Calculations on Pna21 ZnSiN2(010) on Fd-3m Si(110) with r2SCAN+rVV10 with HSE06 band edges yield a valence band offset ΔEv (positive if lower in Si) of -2.33 eV and a conduction band offset ΔEc (positive if lower in Si) of 1.43 eV.
With r2SCAN+rVV10 with HSE06 band edges, we obtain for Cmc21 Cs2Se3(010) on Cmme Pb2OClF(010) a valence band offset ΔEv (positive if lower in Pb₂OClF) of 2.42 eV and a conduction band offset ΔEc (positive if lower in Pb₂OClF) of 0.72 eV.